Calculated properties

HSE06 on r²SCAN+rVV10 geometries gives antipolar Pbca-ZrO2 with 3.12% of the host cations replaced by strontium and 1.56% of the oxygen sites left vacant to compensate (in-plane lattice fixed to the polar phase's (111) plane at +3% biaxial strain, most stable orientation of this phase, one Zr31SrO63 special quasirandom structure) (remark: not checked against measurements) a top of the occupied states relative to that of the polar orthorhombic Pca2_1 film, anion-aligned of -0.03 eV and a conduction-band-minimum shift from the polar Pca21 film's value, anion-aligned of 0.04 eV.